Calculated properties

Within r²SCAN+rVV10, the reaction C=C + HF → C(F)-CH of one molecule with one C=C bond in amorphous carbon hydrogenated to 36 at.% H (model composition C96H54) (at one 1.37 Å bond picked for a low product, with the attacked C bonded to 1 H and 2 C, and the double bond's other C to 3 C at angles of 108° and 127° to the bond, in the product) (remark: the glass is a bond-switching model) is found to have a partial charge of the attacked carbon from Bader analysis of 0.48 e, a Bader charge of the double bond's other C of -0.03 e, a partial charge (Bader) on the molecule's F of -0.67 e and an atoms-in-molecules (AIM) net charge of the transferred hydrogen of 0.06 e.